| Crystal | Space group | System | Method | Remark | Heat of solution from its element [eV] |
|---|---|---|---|---|---|
| O1 Ti6 | P-31c, #163 | tin dissolved at low concentration | DFT-r2SCAN | it replaces Ti; with a chemical potential of -0.03 eV for the replaced atom | 0.16 |
| AlB2-type scandium diboride | P6/mmm, #191 | nickel dissolved at low concentration | DFT-r2SCAN | it replaces Sc; with a chemical potential of -2.66 eV for the replaced atom | 0.59 |
| α-diplatinum silicide | - | antimony dissolved at low concentration | DFT-r2SCAN | it replaces Si; with a chemical potential of -1.88 eV for the replaced atom | 0.21 |
| C16 copper dialuminide | - | nickel dissolved at low concentration | DFT-r2SCAN | it replaces Cu; with a chemical potential of -0.48 eV for the replaced atom | -1.38 |